Computed values

Mo(110), with half a layer of O in threefold hollows (2×1), surface Mo atom (bonded to O and 10 Mo, and to Cl of the adsorbate; 1.1 Å below the adsorbate-free surface's top heavy atom; one of 5 alike) beside reacted MoCl5 (split into Cl4Mo (on Mo and O) and Cl (on Mo)), coverage 0.89 per nm²
functional: r²SCAN on r²SCAN+rVV10 geometries
remark: other products may be lower
ground-state Bader charge of Mo: 0.43 e
net Bader charge of the core-ionized molybdenum atom, core-hole charge included: 0.00 e
spread of initial-state Mo 3d5/2 binding-energy shifts over like sites (maximum minus minimum): 0.21 eV